Si(100)-(2×1), with one OH and one H on each dimer, and every OH on the same side of the row, surface O atom (bonded to H and Si, and to Hf of the adsorbate; level with the adsorbate-free surface's top heavy atom) beside the adsorbed product of the step O-H* + HfCl4 → O-HfCl3* + HCl, coverage 0.85 per nm²
functional: r²SCAN on r²SCAN+rVV10 geometries
remark: the product may have lower forms
Bader effective charge of oxygen in the ground state: -1.45 e
Bader charge of O with the core hole (hole charge included): -0.99 e

O-deficient site (V_O) with 2 H added, close to the a-HfO2/a-InGaZn4O7 interface, z = 2.7 Å into amorphous InGaZn4O7, with z = 0 at interface 1
functional: r²SCAN
remark: one site in one model; the passivant doesn't stay bonded at the defect; this method missed its lab check
relaxed O-H bond length, charge +4: 1.001 Å
harmonic O-H stretch wavenumber, charge state +4: 3037 cm⁻¹
anharmonic ν(O-H), q = +4: 2628 cm⁻¹
harmonic O–deuterium stretch wavenumber, q = +4: 2211 cm⁻¹
anharmonic O–D stretching-mode wavenumber (q = +4): 2002 cm⁻¹

a-Si3N4 with 4.3 NH2/nm² and 4.3 NH/nm², reaction C2H3O2* + H* → CH4 + CO2* at a full inhibitor layer of acetic acid (bound by AcOH + NH2* → C2H3O2* + NH3; 4.3 per nm²), 1.16 nm² periodic slab model
functional: HSE06-D3(BJ)//r²SCAN+rVV10
remark: r2SCAN+rVV10 missed its lab check on layers' densities and losses; its edge-sharing tetrahedra may be unusually reactive; one patch of a glass that a learned potential made; the slab has a lower form
activation energy (E_act): 4.00 eV
reaction energy to the adsorbed products: 0.36 eV
E_rxn, separated final state: 0.49 eV
gaseous product desorption energy: 0.13 eV

3C-SiC, Al(Si), most favourable atomic arrangement for each defect charge
functional: DD-r²SCAN
remark: not checked against measurements
relaxation volume for q = -1, E_F at the VBM: 3.8 Å³
relaxation volume of the defect with charge -1, electron chemical potential at the CBM: 4.1 Å³
formation energy shift per percent of tensile biaxial (001) strain, q = -1, at E_F = E_V: -75 meV/%
strain derivative of the defect formation energy under uniaxial tension along [110], charge state -1, Fermi level at the VBM: -40 meV/%

amorphous In-Zn oxide (In:Zn = 5:1), O atom (of those within 4 Å) whose 1s level changes most at an O vacancy (charge +2)
functional: HSE06 on r²SCAN geometries
remark: such values missed their lab check; a learned potential made the glass; some sites aren't minima in HSE06; some sites include a lasting rearrangement of the glass
¹⁷O C_Q magnitude (mean of 8 sites): 3.31 MHz
¹⁷O NMR quadrupolar coupling magnitude abs(C_Q), lowest of 8 sites: 1.22 MHz
upper end of the range of ¹⁷O C_Q magnitudes across 8 sites: 6.11 MHz
1σ variation over 8 sites in the unsigned ¹⁷O NMR quadrupolar coupling C_Q: 1.75 MHz

CH3C(CH)CH3 adsorbed on Al-terminated γ-TiAl(110)
functional: rev-vdW-DF2
shortest interfacial C–Al bond, adsorbate C to surface Al: 2.13 Å
shortest interfacial C–Ti bond, adsorbate C to surface Ti: 2.22 Å
shortest interfacial H–Ti bond, adsorbate H to surface Ti: 1.87 Å
d(C–H) in the adsorbate: 1.17 Å
r_max(C–C), adsorbate-internal bonds: 1.52 Å

a shorted capacitor of tetragonal (P4mm) PbTiO3 (001) between Pt(001) electrodes, 17 cation planes thick, ending in TiO2, fcc Pt strained to fit the film, abrupt single-domain model, with Sn in place of all the outermost cations at its top interface, polarized toward the top interface, planes counted from the interface that the polarization points away from
functional: r²SCAN+rVV10
remark: not checked against measurements
Bader charge averaged over the cations in cation plane 7: 2.27 e
Bader charge averaged over the cations in cation plane 8: 1.42 e
Bader charge averaged over the cations in cation plane 9: 2.27 e
Bader charge averaged over the cations in cation plane 10: 1.42 e
Bader charge averaged over the cations in cation plane 11: 2.27 e
Bader charge averaged over the cations in cation plane 12: 1.42 e

h-BN (P63/mmc), interstitial Ti
functional: r²SCAN+rVV10
remark: the spin is unsure; a lower state may be missing
Ti site-projected magnetic moment inside the PAW augmentation sphere, defect charge 0: 1.35 μB
Ti site-projected magnetic moment inside the PAW augmentation sphere, defect charge -1: 0.74 μB

4-atom Cu cluster on TiN(111), with a full layer of O in the places of the next N, and H on one O in three, minimum-energy configuration found, non-reacted with the surface
functional: GGA-PBEsol
remark: the same calculation in r2SCAN+rVV10 missed its lab check; the intact adatom is only metastable; an idealized termination
average adatom–adatom binding energy per atom of the cluster, isolated-adatom reference (positive = attractive): 1.08 eV
dissociation energy for loss of one atom as an isolated adatom: 1.21 eV

alpha-quartz SiO2 (No. 154), Na(i), total spin moment of 0 μB in the +1 charge state and 1 μB in the 0 charge state
functional: r²SCAN
remark: one charge is never the lowest (negative U); one vibration describes it poorly; such values missed their lab check
HR factor, q = +1, starting at the q = 0 geometry: 120
effective mode energy in charge state +1, one-dimensional +1/0 configuration coordinate: 25 meV
effective mode energy in charge state 0, one-dimensional +1/0 configuration coordinate: 27 meV
full width at half maximum of the emission band at 0 K for hole capture at charge 0: 0.71 eV

Ru(0001)-(2×2)-O (0.25 ML, hcp sites), reaction aniline → C6H6N* + H* (by C-H scission, on the surface's metal atoms), 1.01 nm² periodic slab model
functional: r²SCAN+rVV10
Bader charge of the reacting Ru atom at the transition state: 0.12 e
Bader charge of the reacting C atom at the transition state: -0.17 e
Bader charge of the reacting H atom at the transition state: -0.04 e

gaseous Ti(NCO)(OMe)3⁻, doublet, anion of: (isocyanato)trimethoxotitanium
functional: ωB97X-D3(BJ)
minimum Hirshfeld spin population on a single methoxide ligand: 0.01
maximum Hirshfeld spin population on a single methoxide ligand: 0.04